DFT results

When the band of the Mo-O stretch of O bonded to Mo (one mode per cell) at the reacting site before the step O-MoOCl3* + H2O → O-MoOCl2(OH)* + HCl (earlier: MoOCl4 binds at O-H and loses Cl as HCl) on SiO2(101) (α-cristobalite, 4.9 single silanols/nm²) (1.6 nm² cell) is calculated with rev-vdW-DF2 (remark: not checked against measurements), the IIR per cell (E ⊥ surface) is 9.3 km/mol.